Zr$_{3}$CN$_{2}$ in C2/m, C2/m-ordered, unlike-pair fraction 50% by vdW-DF-cx => volume 12.3 Å3/atom